First-principles data

HSE06 hybrid DFT gives Zr replacing Ta (Zr_Ta) (site 1 of 2) in 6R-TaSe2 (space group R3m, #160) (sublattice concentration 1/8) (remark: doubtful: it includes the strain energy of another functional's geometry) a substitution energy of -1.65 eV. optB88-vdW predicts that Sn substituting for Al in ScInAlN3 (space group P2/m) (1 in 4) (remark: doubtful: it includes the strain energy of another functional's geometry) has a substitution energy of 3.97 eV. DFT (PBEsol) predicts that Nb replacing Ta (Nb_Ta) in Ta2VO6 (space group P4_2/mnm, #136) (sublattice concentration 1/8) (remark: not the ground state) has a substitution energy of 0.43 eV. HSE06 hybrid DFT gives Li replacing In (Li_In) in L12 Ag3In (sublattice concentration 1/8) (remark: doubtful) a substitution energy of -0.58 eV. vdW-DF-cx gives As replacing Se (As_Se) in MgCd3Se4 (space group P-43m, #215) (sublattice concentration 1/16) (remark: doubtful: it includes the strain energy of another functional's geometry) a substitution energy of 2.33 eV. r2SCAN meta-GGA predicts that Sc replacing Ca (Sc_Ca) (9-fold site) in Ca3Ni2Ga3 (space group P2_1/m, #11) (sublattice concentration 1/12) has a substitution energy of -0.28 eV. r2SCAN meta-GGA predicts that Si replacing Al (Si_Al) (next to 6 Al, 3 Co, 2 Ni and 3 Ru) in RuCoNiAl3 (space group P3m1, #156) (sublattice concentration 1/18) has a substitution energy of 0.40 eV. PET-OMAD-S (machine-learned potential) gives Pd substituting for Ir (next to 6 Ir and 6 Ta) in Ta4Ir5 (space group I4/mmm) (1 in 15) a substitution energy of 0.55 eV. DFT (PBEsol) gives Sn replacing Cu (Sn_Cu) (site 1 of 2) in enargite-type Cu3PSe4 (sublattice concentration 1/12) a substitution energy of 0.91 eV. DFT (PBEsol) predicts that Br replacing Se (Br_Se) (site 2 of 2) in Pb3SSeTe (space group P3m1, #156) (sublattice concentration 1/6) has a substitution energy of -0.13 eV. PET-OMAD-S (machine-learned potential) gives Cd substituting for Al in fluorite-type PtAl2 (space group Fm-3m) (1 in 16) a substitution energy of 1.32 eV. r2SCAN meta-GGA predicts that As replacing S (As_S) (site 2 of 7) in TiSn3S7Te (space group P3m1, #156) (sublattice concentration 1/21) (remark: doubtful: it includes the strain energy of another functional's geometry) has a substitution energy of 2.03 eV. r2SCAN meta-GGA predicts that Zn replacing Pt (Zn_Pt) in Mg6PtIn2 (space group P31m, #157) (sublattice concentration 1/6) has a substitution energy of 1.87 eV. DFT (PBEsol) predicts that P replacing Po (P_Po) in Ba2CuPoO6 (space group Fm-3m, #225) (sublattice concentration 1/4) has a substitution energy of -2.92 eV. BEEF-vdW predicts that Sn replacing Ga (Sn_Ga) in Hf2GaC (space group R3m, #160) (sublattice concentration 1/7) (remark: doubtful) has a substitution energy of -0.09 eV. r2SCAN+D3(BJ) gives S substituting for As (site 2 of 5) in Ga3Al3PAs5 (space group P1) (1 in 10) (remark: doubtful: it includes the strain energy of another functional's geometry) a substitution energy of 0.22 eV. TM gives B replacing C (B_C) in Sc2C (space group P-3m1, #164) (sublattice concentration 1/9) (remark: doubtful: it includes the strain energy of another functional's geometry) a substitution energy of 1.49 eV. optB86b-vdW gives Sn replacing Pb (Sn_Pb) in SrCaPb (space group Pnma, #62) (sublattice concentration 1/8) (remark: doubtful: it includes the strain energy of another functional's geometry) a substitution energy of -0.37 eV. HSE06 hybrid DFT gives In substituting for Sr (6-fold site) in Sr3SiO5 (space group P4/ncc) (1 in 12) a substitution energy of 4.59 eV. r2SCAN meta-GGA gives Bi substituting for Ru in Sr2CaRuO6 (space group P21/c) (1 in 4) a substitution energy of 1.16 eV. SevenNet-0 (machine-learned potential) predicts that Fe replacing Mn (Fe_Mn) in Na2MnTiS4 (space group P2/m, #10) (sublattice concentration 1/4) has a substitution energy of 0.77 eV. DFT (PBEsol) predicts that Re replacing Cd (Re_Cd) in CdAs2 (space group I4_122, #98) (sublattice concentration 1/8) has a substitution energy of 3.38 eV. DFT (PBEsol) predicts that W replacing Hf (W_Hf) (6-fold site) in Hf3Co4Ge4 (space group C2/m, #12) (sublattice concentration 1/9) has a substitution energy of 2.71 eV. DFT-LDA predicts that P replacing S (P_S) (site 1 of 4) in HfZrNb2S8 (space group C2/m, #12) (sublattice concentration 1/16) (remark: doubtful: it includes the strain energy of another functional's geometry) has a substitution energy of 1.66 eV.